First-principles data

We ran optB86b-vdW on the (001) surface of TiGe (Cmcm) (16.5 Å film) and found that its work function is 4.10 eV.
We ran TM on the neutral hafnium self-interstitial in HfPbTl₂Se₄ (No. 15) (32-atom cell, from the pure elements) (remark: doubtful: it includes the strain energy of another functional's geometry) and found that its formation energy is 2.20 eV.
We ran hybrid DFT (HSE06) on the (112̄0) Zn₂Cd₂S₃Se surface (No. 160) (4.0 Å film) and found that its surface energy is 0.30 J/m2.
When HgCdZn₂As₈ (No. 21) is calculated with hybrid DFT (HSE06) (remark: doubtful), the calculated band gap is 0.65 eV.
We ran DFT (r2SCAN) on a neutral Ta-on-Nb antisite in TaNbW6 (P4/mmm) (32-atom cell) and found that its density of states within about 0.4 eV of the Fermi level is 0.386 states/eV per atom.
We ran DFT (PBEsol) on the (1 1 0) In₄Ag surface (No. 87) (14.6 Å film) (remark: doubtful: the cells may differ in a second way, such as a distortion that only some of them made, so their differences needn't come from the stated change) and found that its surface energy is 0.54 J/m2.
We ran r2SCAN+SOC on the (101̄0) BiIrY surface (No. 189) (6.6 Å film) and found that its calculated band gap is 0.00 eV.
We ran DFT (r2SCAN) on Sc4Hf3Zr3Co4 (P-1) and found that its density of states within about 0.4 eV of the Fermi level is 1.060 states/eV per atom and its energy of mixing from Sc2Zr3Co2 and Sc2Hf3Co2 in the C2/m structure is 0.876 meV/atom.
We ran DFT (PBEsol) on the (001) surface of Ta6Cr5Mn (Immm) (6.5 Å film) and found that its net magnetic moment is 0.38 μB/atom.
When sulfur incorporated on the bromine sublattice in a sheet of LaBrI₂ (1 in 8) is calculated with hybrid DFT (HSE06), the ionization energy is 6.93 eV.
When the (1 1 0) VTa₈ surface (No. 139) (13.8 Å film) is calculated with HISS, the work function is 5.05 eV.
When the neutral oxygen self-interstitial in Ti₂Mg₂SrO₇ (No. 44) (24-atom cell, from the pure elements) is calculated with hybrid DFT (HSE06) (remark: doubtful: it includes the strain energy of another functional's geometry), the formation energy is 1.51 eV.
When the (1 0 1) Fe₂ThGe₂ surface (No. 139) (3.8 Å film) is calculated with hybrid DFT (HSE06), the net magnetic moment is 0.97 μB/atom.
We ran rev-vdW-DF2 on a free-standing 2D crystal of Ga₃In₃Se₄Te₂ (No. 8) (2 layers) (remark: doubtful) and found that its ionization energy is 5.43 eV.
We ran v2-sregTM on a neutral tantalum-site vacancy (11-fold site) in Al₃Ta₅ (No. 69) (32-atom cell) and found that its density of states within about 0.4 eV of the Fermi level is 0.543 states/eV per atom.
We ran SOGGA on AlNbZrC (No. 187) (remark: doubtful: it includes the strain energy of another functional's geometry) and found that its formation energy is -0.64 eV/atom.
We ran DFT (r2SCAN) on the (112̄0) Hf₂CSn surface (No. 160) (8.2 Å film) and found that its density of states within about 0.2 eV of the Fermi level is 0.443 states/eV per atom.
When the (101̄0) Ir₅Cr surface (No. 189) (12.2 Å film) is calculated with hybrid DFT (HSE06) (remark: doubtful: the cells may be in different spin or electronic states, so their differences needn't come from the stated change), the density of states within about 0.2 eV of the Fermi level is 0.869 states/eV per atom.
We ran DFT (PBEsol) on sulfur incorporated on the bromine sublattice (next to 2 Be) in BeCsBr₃ (No. 36) (1 in 18) and found that its net spin moment of the cell is 1.001 μB and its largest spin moment on one atom is 0.414 μB.
We ran hybrid DFT (HSE06) on a neutral yttrium-site vacancy in AlTaY (No. 129) (24-atom cell, from the pure elements) (remark: doubtful: it includes the strain energy of another functional's geometry) and found that its formation energy is 3.82 eV.
When MgCd₃S₃Se (No. 25) is calculated with DFT (r2SCAN), the calculated band gap is 1.73 eV.
We ran SevenNet-l3i5 (machine-learned potential) on the (0001) Fe₄Mn surface (No. 166) (8.0 Å film) and found that its surface energy is 2.43 J/m2.
We ran HISS on Al₂Y₆O (No. 225) and found that its calculated band gap is 0.00 eV.
We ran v2-sregTM on Ti₂Hf₅C₃N₄ (No. 160) and found that its density of states within about 0.4 eV of the Fermi level is 0.274 states/eV per atom.
When the (0001) hcp Ca surface (12.8 Å film) is calculated with optB86b-vdW (remark: doubtful), the density of states within about 0.2 eV of the Fermi level is 1.479 states/eV per atom.
When Ir substituting for Co in TaCo2Al (Fm-3m) (1 in 16) is calculated with DFT (r2SCAN), the lattice constant a is 5.948 Å, the mean distance from the doped site to its 8 nearest neighbours is 2.626 Å and the change in volume per atom is 1.349 %.
We ran DFT (r2SCAN) on the (1 1 1) ReTl₂Cl₆ surface (No. 225) (22.5 Å film) (remark: not the ground state) and found that its ionization energy is 6.18 eV.
When Sc₅CN₄ (No. 87) is calculated with DFT (r2SCAN), the lattice constant a is 7.189 Å and the lattice constant c is 4.508 Å.
We ran optPBE-vdW on a free-standing 2D crystal of As₂Te₃ and found that its calculated widest gap near the Fermi level is 0.631 eV and its calculated gap between filled and empty levels is 0.631 eV.
When Cd₂ZnMgO₄ (No. 47) is calculated with AM05, the volume is 11.6 Å³/atom.
When Ni₆RhW (No. 139) is calculated with hybrid DFT (HSE06), the calculated band gap is 0.00 eV.
When the (1 0 0) NbVO₄ surface (No. 113) (9.4 Å film) is calculated with DFT (PBEsol), the surface energy is 1.06 J/m2.